Calculated properties

CuPd2Sn4 [R-3m], pressure: 2 GPa | PBEsol | DOS within ~0.2 eV of EF: 0.356 states/eV per atom
GaO3V [R-3], using the VAlO3 cell parameters | AM05 | DOS within ~0.2 eV of EF: 0.581 states/eV per atom | spin polarisation near the Fermi level: 98.49 % | max. atomic spin moment ms: 1.770 Bohr magnetons